Computed values

[MN15-L] α-quartz GeO2 (P3121), Cd substituting for Ge, 16.7% Cd: net spin moment of the cell = 2 μB, largest spin moment on one atom = 0.488 μB
[PBEsol] two-layer pseudowollastonite (calcium metasilicate) (C2/c), Ta substituting for Ca (site 2 of 2), 1 of 6 replaced: net spin moment of the cell = 2.965 μB